BaSi2 in R-3m by r2SCAN+rVV10 → magnetic moment 0.00 μB per atom
B4MoNb in No. 71 by DFT-r2SCAN → magnetic moment 0.00 μB per atom